Computed values

Task: estimate the r2SCAN, on the structure from r2SCANh, of the electrons alone, at long wavelengths result for Li2CaSn2Te4 (R3m).
Answer: refractive index n (r2SCAN) 3.487 and r2SCAN birefringence 0.736

Q: What does r2SCAN meta-GGA give for W13Mo3 (Amm2, no. 38)?
A: The lowest principal value of ρe-ph at 300 K from the r2SCAN functional is 6.36 micro-ohm cm.

Task: estimate the r2SCAN meta-GGA result for NiGe2 (Fm-3m, no. 225).
Answer: current spin polarization P (majority minus minority) 0.00 %, minimum plasma energy ħω_p over all directions 6.59 eV, maximum directional plasma frequency ωp,max 6.59 eV, ρλ product 10.3 10⁻¹⁶ Ω m², product of bulk resistivity and mean free path along the most favourable axis 10.3 10⁻¹⁶ Ω m² and ρ0λ along the worst transport axis 10.3 10⁻¹⁶ Ω m²

Task: estimate the r2SCAN+U result for AlCr(BO3)2 (R-3, no. 148).
Answer: bulk modulus 221 GPa